Computed values

formula  space group  functional  cell volume per atom [A^3/atom]
Hf4Mn3Co2Ga3  C2/m  DFT-r2SCAN  16
Zr8MnRu3O2  R-3m  DFT-r2SCAN  17
Ti2TaO6  C2/m  r2SCAN+U  11
zinc indium hafnium nitride (ZnInHfN3)  Pm  DFT-r2SCAN  13
intermetallic Cs3ZnInSn3  P2_1/m  DFT-r2SCAN  44
C14H6N6Se  P-1  r2SCAN+D4  11
nickel gold sulfide (NiAu4S3)  C2/m  DFT-r2SCAN  25
Ge6As2Te9  R3m  vdW-DF-cx  30